Mg2 Se5 W1 (P1) by r2SCAN+rVV10 → V/N 22.5 Å³ per atom
Al1 Mg1 S5 Sc1 Zn1 (P3m1) by HSE → calculated band gap 1.87 eV